{"formula": "amorphous InGaZnO4 (cooled at 3 K/ps)", "case": "O atom (bonded to 1 In and 2 Ga; 3.52 Å from the defect) at an O vacancy (charge +2; the missing O was bonded to 2 Ga and 2 Zn; nearest metals Ga at 2.1 Å, Zn at 2.2 Å, Zn at 2.3 Å, Ga at 2.4 Å and In at 3.4 Å)", "xc": "DFT-r2SCAN", "remark": "not checked against measurements; a learned potential made the glass; without the cell's charged background, about 0.2 eV higher per unit of positive charge; with the core hole its sign may differ", "O 1s BE shift (initial state only) vs. mean O BE of the defect-free film [eV]": 0.07, "initial-state O 1s core-level binding energy shift relative to the same atom in the defect-free structure [eV]": 0.40}
{"formula": "amorphous indium gallium zinc oxide with an atomic ratio of In:Ga:Zn = 5:1:6", "case": "O atom (bonded to 2 In, 1 Ga and 1 Zn; 3.50 Å from the defect) at two interstitial H from a split H2 (charge 0; as one H on metal and a hydroxyl; the metals nearest to either H are Zn at 1.7 Å, Zn at 1.8 Å, In at 2.7 Å, Zn at 2.7 Å and Zn at 2.7 Å)", "xc": "DFT-r2SCAN", "remark": "not checked against measurements; a learned potential made the glass; with the core hole its sign may differ", "O 1s BE shift (initial state only) vs. mean O BE of the defect-free film [eV]": 0.12, "initial-state O 1s core-level binding energy shift relative to the same atom in the defect-free structure [eV]": 0.26}
{"formula": "amorphous ternary oxide containing gallium and zinc in a mole ratio of 1 to 1", "case": "O atom (bonded to 2 Ga and 1 Zn; 3.28 Å from the defect) (the lower in shift of 2 such) at an O vacancy (charge +2; the missing O was bonded to 2 Ga and 1 Zn; nearest metals Ga at 2.0 Å, Ga at 2.4 Å, Zn at 2.7 Å, Ga at 3.5 Å and Ga at 3.7 Å)", "xc": "DFT-r2SCAN", "remark": "not checked against measurements; a learned potential made the glass; without the cell's charged background, about 0.2 eV higher per unit of positive charge; with the core hole its sign may differ", "O 1s BE shift (initial state only) vs. mean O BE of the defect-free film [eV]": -0.04, "initial-state O 1s core-level binding energy shift relative to the same atom in the defect-free structure [eV]": 0.01}
{"formula": "amorphous ternary oxide containing gallium and zinc in a mole ratio of 1 to 5", "case": "O atom (bonded to 4 Zn; 3.19 Å from the defect) at interstitial H (charge +1; as a hydroxyl; nearest metals Zn at 2.4 Å, Ga at 2.5 Å, Zn at 2.6 Å, Zn at 2.6 Å and Zn at 2.8 Å)", "xc": "DFT-r2SCAN", "remark": "not checked against measurements; a learned potential made the glass; includes a lasting rearrangement of the glass; without the cell's charged background, about 0.2 eV higher per unit of positive charge; with the core hole its sign may differ", "O 1s BE shift (initial state only) vs. mean O BE of the defect-free film [eV]": -0.01, "initial-state O 1s core-level binding energy shift relative to the same atom in the defect-free structure [eV]": 0.07}
{"formula": "amorphous In-Zn oxide (In:Zn = 5:1)", "case": "O atom (bonded to 3 In and 1 Zn; 3.02 Å from the defect) at an O vacancy holding one H (charge -1; as H on metal; the missing O was bonded to 3 In; nearest metals In at 1.8 Å, In at 2.1 Å, In at 2.4 Å, In at 3.4 Å and In at 3.6 Å)", "xc": "DFT-r2SCAN", "remark": "not checked against measurements; a learned potential made the glass; it may ionize in a larger cell; metals trap two of the electrons, and in HSE06 such forms are almost never as stable as charge +1; without the cell's charged background, about 0.2 eV higher per unit of positive charge; with the core hole its sign may differ", "O 1s BE shift (initial state only) vs. mean O BE of the defect-free film [eV]": 0.08, "initial-state O 1s core-level binding energy shift relative to the same atom in the defect-free structure [eV]": 0.07}
{"formula": "amorphous In-Zn oxide (In:Zn = 2:1)", "case": "O atom (bonded to 3 In; to 4 In without the defect; 2.74 Å from the defect) at an O vacancy (charge 0; the missing O was bonded to 3 In; nearest metals In at 1.3 Å, In at 1.7 Å, In at 3.4 Å, Zn at 3.5 Å and In at 3.5 Å)", "xc": "DFT-r2SCAN", "remark": "not checked against measurements; a learned potential made the glass; the structure isn't a minimum in HSE06; it may ionize in a larger cell; includes a lasting rearrangement of the glass; with the core hole its sign may differ", "O 1s BE shift (initial state only) vs. mean O BE of the defect-free film [eV]": -0.60, "initial-state O 1s core-level binding energy shift relative to the same atom in the defect-free structure [eV]": -0.38}
{"formula": "amorphous In-Ga oxide (In:Ga = 2:1)", "case": "O atom (bonded to 2 In and 1 Ga; 3.53 Å from the defect) at interstitial H (charge -1; as a hydroxyl; nearest metals In at 2.4 Å, Ga at 2.4 Å, In at 2.6 Å, In at 2.6 Å and In at 3.1 Å)", "xc": "DFT-r2SCAN", "remark": "not checked against measurements; a learned potential made the glass; metals trap two of the electrons, and in HSE06 such forms are almost never as stable as charge +1; includes a lasting rearrangement of the glass; without the cell's charged background, about 0.2 eV higher per unit of positive charge; with the core hole its sign may differ", "O 1s BE shift (initial state only) vs. mean O BE of the defect-free film [eV]": -0.18, "initial-state O 1s core-level binding energy shift relative to the same atom in the defect-free structure [eV]": 0.13}
{"formula": "amorphous indium gallium zinc oxide with an atomic ratio of In:Ga:Zn = 1:3:6", "case": "O atom (bonded to 1 In, 2 Ga and 1 Zn; to 1 In, 1 Ga and 2 Zn without the defect; 3.83 Å from the defect) at interstitial H (charge -1; as a hydroxyl; nearest metals Zn at 2.3 Å, Zn at 2.3 Å, Zn at 2.6 Å, Zn at 2.7 Å and In at 2.8 Å)", "xc": "DFT-r2SCAN", "remark": "not checked against measurements; a learned potential made the glass; metals trap two of the electrons, and in HSE06 such forms are almost never as stable as charge +1; without the cell's charged background, about 0.2 eV higher per unit of positive charge; with the core hole its sign may differ", "O 1s BE shift (initial state only) vs. mean O BE of the defect-free film [eV]": -0.58, "initial-state O 1s core-level binding energy shift relative to the same atom in the defect-free structure [eV]": -0.48}
{"formula": "amorphous indium gallium zinc oxide with an atomic ratio of In:Ga:Zn = 2:3:1", "case": "O atom (bonded to 1 In and 2 Ga; 3.90 Å from the defect) at an O vacancy (charge 0; the missing O was bonded to 2 In and 2 Ga; nearest metals In at 1.9 Å, Ga at 1.9 Å, Ga at 2.4 Å, In at 2.4 Å and In at 3.6 Å)", "xc": "DFT-r2SCAN", "remark": "not checked against measurements; a learned potential made the glass; with the core hole its sign may differ", "O 1s BE shift (initial state only) vs. mean O BE of the defect-free film [eV]": -0.80, "initial-state O 1s core-level binding energy shift relative to the same atom in the defect-free structure [eV]": -0.17}
{"formula": "amorphous indium gallium zinc oxide with an atomic ratio of In:Ga:Zn = 3:1:2", "case": "O atom (bonded to 2 In and 1 Ga; 3.44 Å from the defect) at interstitial H (charge +1; as a hydroxyl; nearest metals Zn at 2.4 Å, Zn at 2.5 Å, Zn at 2.7 Å, Zn at 2.8 Å and Ga at 3.1 Å)", "xc": "DFT-r2SCAN", "remark": "not checked against measurements; a learned potential made the glass; without the cell's charged background, about 0.2 eV higher per unit of positive charge; with the core hole its sign may differ", "O 1s BE shift (initial state only) vs. mean O BE of the defect-free film [eV]": -0.04, "initial-state O 1s core-level binding energy shift relative to the same atom in the defect-free structure [eV]": 0.00}
{"formula": "amorphous ternary oxide containing indium and zinc in a mole ratio of 1 to 3", "case": "O atom (bonded to 1 In and 3 Zn; 3.35 Å from the defect) at interstitial H (charge +1; as a hydroxyl; nearest metals Zn at 2.4 Å, In at 2.5 Å, Zn at 2.5 Å, In at 2.6 Å and Zn at 3.0 Å)", "xc": "DFT-r2SCAN", "remark": "not checked against measurements; a learned potential made the glass; without the cell's charged background, about 0.2 eV higher per unit of positive charge; with the core hole its sign may differ", "O 1s BE shift (initial state only) vs. mean O BE of the defect-free film [eV]": 0.05, "initial-state O 1s core-level binding energy shift relative to the same atom in the defect-free structure [eV]": 0.01}
{"formula": "amorphous ternary oxide containing gallium and zinc in a mole ratio of 5 to 1", "case": "O atom (bonded to 3 Ga; 3.50 Å from the defect) at an O vacancy (charge 0; the missing O was bonded to 3 Ga; nearest metals Ga at 1.5 Å, Ga at 1.7 Å, Ga at 2.9 Å, Ga at 3.0 Å and Zn at 3.5 Å)", "xc": "DFT-r2SCAN", "remark": "not checked against measurements; a learned potential made the glass; with the core hole its sign may differ", "O 1s BE shift (initial state only) vs. mean O BE of the defect-free film [eV]": 0.19, "initial-state O 1s core-level binding energy shift relative to the same atom in the defect-free structure [eV]": -0.24}